- substrate-free Hf0.5Zr0.5O2 film with a thickness of 6 cation layers, cut parallel to the (100) plane of the polar Pca21 crystal, polar axis c, Hf and Zr in alternate planes, 1×2 cell, bare, doped with 1 N for O and 1 F for O per 51 Å² cell, dopants in the second cation layer at the face with the lower vacuum level before doping: LDA on r2SCAN+rVV10 geometries (remark: not checked against measurements; the doped film is only metastable) solution energy (taking up HF and NH3 and giving off H2O) 1.765 eV per N, change on doping in the vacuum-level step (face with the higher vacuum level before doping minus face with the lower vacuum level before doping) 0.34 eV
- freestanding (101)-oriented tetragonal ZrO2 (P42/nmc) thin film with a thickness of 6 cation layers, indexed on a 3.6 × 3.6 × 5.2 Å cell, bare, doped with 1 N for O and 1 F for O per 45 Å² cell, dopants in the second cation layer: one-shot HSE06 on r2SCAN+rVV10 orbitals and geometries (remark: not checked against measurements) solution energy (taking up HF and NH3 and giving off H2O) 1.479 eV per N